DFT results

crystal & case & theory & remark & C_Q(²H) [MHz] & asymmetry parameter η of the electric field gradient tensor \\
\hline
amorphous InGaZnO4 of low density (4.75 g/cm³) & H atom (of a hydroxyl; nearest O at 1.002 and 1.61 Å; its O has Ga at 1.96 Å (which has 3 O), Ga at 2.17 Å (5 O), In at 2.22 Å (5 O)) at an O vacancy holding two H (charge +2; as one H on metal and a hydroxyl; the missing O was bonded to 1 Ga and 2 Zn; nearest metals Ga at 1.8 Å, Zn at 2.5 Å, Zn at 2.8 Å, In at 3.1 Å and Ga at 3.7 Å) & HSE06 on r2SCAN geometries & such values missed their lab check, which had only other elements; a learned potential made the glass & 0.186 & 0.02 \\